DFT results

Crystal  Symmetry  System  Method  Remark  E_vac − E_VBM [eV]
CrAlSe3  P21/m, No. 11  2D sheet, 2L  HSE  -  6.16
PdSnS4  P2/m  sheet, 2 layers  r2SCAN+D3(BJ)  -  6.54
CsTlTeSe2  C2/m, No. 12  (010)-oriented surface, film thickness 10.7 Å  vdW-DF3-opt2  -  4.10
Sc2Sb2Se3Te3  -  sheet  LAK  doubtful  5.06
Li2TlAsI6  -  (11-20) thin film, roughly 11 angstroms thick, using the ordered phase's crystallographic axes, outermost iodine atoms replaced by bromine  TM  doubtful: a label or description may not fit the structure that was computed  6.11
LaVO3  Pnma, No. 62  (100)-oriented surface, film thickness 8.2 Å  r²SCAN  not the ground state  3.52
Rb2PdH2  I4/mmm, No. 139  (001)-oriented surface, film thickness 12.7 Å  r2SCAN+rVV10+SOC  -  1.87
In2Al2AsSb3  P1, No. 1  (010)-oriented surface, film thickness 11.0 Å  HSE12s  -  5.14
Pb2SnS2Se  P-3m1  (10-10) surface, 10.9 Å film  r²SCAN  -  4.83
HfMo2O8  P-3m1, No. 164  2D sheet, 1-layer-thick film  LAK  -  9.20
SrSnTeO6  P312, No. 149  (11-20)-oriented surface, film thickness 8.0 Å  GGA-PBEsol  -  6.80
GeSi3  Pmmn, No. 59  (001)-oriented surface, H-terminated 21.9 Å slab  HSE  -  5.03
K2S2O5  P21/m  (010) surface, 6.1 Å film  HSE  -  6.32
GaAlN2  Pna21, No. 33  (010)-oriented surface, film thickness 9.4 Å  r²SCAN  -  6.03
Al2S3  C2/m, No. 12  (100)-oriented surface, film thickness 7.4 Å  HSE  -  6.89
FrKCl2  R-3m, No. 166  (11-20)-oriented surface, film thickness 4.7 Å  r2SCAN+D3(BJ)  -  6.10
InGa3N2As2  P3m1  (11-20) surface, 7.2 Å film  HSE  -  5.25
AcBr2I  Cmcm  (010) surface, 12.2 Å film  r²SCAN  -  6.78
ZrSn2PtSe8  C2, No. 5  2D sheet, 2L  r²SCAN  -  6.16
YFBr2  P63/mmc, No. 194  2D sheet, 1-layer-thick film  LDA  -  7.65
LaAuO3  P21/m, No. 11  (100)-oriented surface, film thickness 11.4 Å  r2SCAN+rVV10  -  4.38
SnPtSe4  C2/m, No. 12  2D sheet, 1-layer-thick film  rev-vdW-DF2  -  5.63
GdTe2  P4/nmm  (100) surface, 4.4 Å film  HISS  -  6.14
LaInOSe2  P4/nmm, No. 129  (100)-oriented surface, film thickness 6.1 Å  r²SCAN  -  4.38
Al5As3Sb2  Cm  (010) surface, 8.3 Å film  HSE  -  5.56
AlSnO3  P-31m, No. 162  (10-10)-oriented surface, film thickness 8.6 Å  mBEEF  -  7.54
SrCuInSe3  P21/m, No. 11  (010)-oriented surface, film thickness 4.0 Å  HISS+SOC  -  6.09
Pt3TeS5  Cm, No. 8  2D sheet, 2L  r2SCAN+D3(BJ)  doubtful  4.90
YScAl2N4  R3m, No. 160  (11-20)-oriented surface, film thickness 6.2 Å  rev-vdW-DF2  -  4.09
BiAlTe3  P21/m, No. 11  (010)-oriented surface, film thickness 8.3 Å  GGA-PBEsol  -  5.16
Ca3SnSe4  P4/mmm  (110) surface, 5.9 Å film  HSE  -  4.57
CdHgSSe  P3m1, No. 156  (11-20)-oriented surface, film thickness 8.5 Å  LAK  -  6.03